When interstitial Ru in 4H-SiC (P63mc) (4H polytype, charge +1, spin 1/2, about Cs symmetry, nucleus: Si with 4 C at 1.88 Å, 3.76 Å from the atom with the most spin) is calculated with r²SCAN on HSE06 geometries, the Voronoi atomic spin population ρ is 0.023 electrons.

When an O–Zr defect pair (O_{i}–Zr_{Hf}) in Hf1 O2 (Pca2_1) (charge -1, spin 1/2, about C1 symmetry, nucleus: Hf with 8 O at 2.06 to 2.48 Å, 2.1 Å from the atom with the most spin) is calculated with PBEsol on HSE06 geometries (remark: this charge is never the stable one; the electron may be partly the host's own), the Voronoi atomic spin population ρ is -0.008 electrons.